Compound	Space group	Case	Theory	Mean distance to the nearest neighbour [Å]	Mean distance from the Sn site to its 4 nearest neighbours [Å]
orthorhombic SnSSe	I2₁2₁2₁	fixed GeSSe cell	r2SCAN	2.435	2.453